scandium nitride (ScN) (space group No. 136) | evGW@r²SCAN | computed E_gap: 3.49 eV [experimental value: ScN (Fm-3m): band gap = 0.9 eV]
HfZrCu2SnSiP2 (space group No. 25), 1 + 1 superlattice | DFT-PBEsol | atomic volume: 15.8 Å^3/atom
YSiGe (space group P2/c), 2 + 2 superlattice | DFT-PBEsol | ΔE_f: -0.60 eV atom⁻¹
TiNiPt2AlGa (space group No. 25), 2 + 2 superlattice | DFT (r2SCAN) | mean bond length at the Ga site for 12-fold coordination: 2.711 Å
NiPtCu6 (space group No. 129), 2 + 2 superlattice | DFT (r2SCAN) | density: 11.11 g/cm^3 | mean nearest-neighbour (NN) spacing: 2.526 Å | a: 3.675 Å | lattice parameter c: 14.05 Å | mean bond length at the Pt site for 12-fold coordination: 2.600 Å | mean bond length at the Ni site for 12-fold coordination: 2.523 Å
CaMgSbH (space group No. 187) | DFT (r2SCAN) | atomic volume: 20.8 Å^3/atom
PdPtSi (space group No. 129), 1 + 1 superlattice | DFT-PBEsol | compression modulus: 204 GPa
K2Rh2SeS3 (space group Cm) | hybrid DFT (HSE06) (remark: doubtful) | hole effective mass m_h* harmonically averaged over directions: 1.565 m_0
FeCo2Ni2 (space group No. 85), 2 + 2 superlattice | DFT (r2SCAN) | magnetization M: 1.55 Bohr magnetons per atom
MgHfZr (space group P21/m), 2 + 2 superlattice | hybrid DFT (HSE06) (remark: doubtful: it includes the strain energy of another functional's geometry) | ΔE_f: 0.02 eV atom⁻¹
cubic perovskite CaNbO3 (space group No. 221) | hybrid DFT (HSE06) | computed E_gap: 0.00 eV
AuAlZn (space group No. 123), 4 + 4 superlattice | DFT (r2SCAN) | atomic volume: 18.1 Å^3/atom